{"formula": "Lu4Ho8Co3Pb2", "sg": "I4/mmm", "xc": "GGA-PBE", "formation enthalpy [eV atom⁻¹]": -0.3}